* PbNi2F6 [P-31m, no. 162]: PBEsol net spin moment 0.44 μB per atom